{"compound": "HCOOH adsorbed on Ru(10-15) precovered with 0.6 cymene per nm²", "system": "1.69 nm² cell, cymene: p-cymene", "method": "r2SCAN+rVV10//rev-vdW-DF2", "remark": "the same calculation in rev-vdW-DF2 missed its lab check on clean surfaces; an adsorbed state may be short-lived; the search may have missed a lower arrangement of the layer", "adsorption energy (negative if bound) [eV]": -1.66}